Calculated properties

We ran GGA-PBEsol on orthorhombic Fe5Al2Si (space group Fmmm, #69) and found that its density of states within about 0.4 eV of the Fermi level is 0.759 states/eV per atom and its largest spin moment on one atom is 2.104 μB.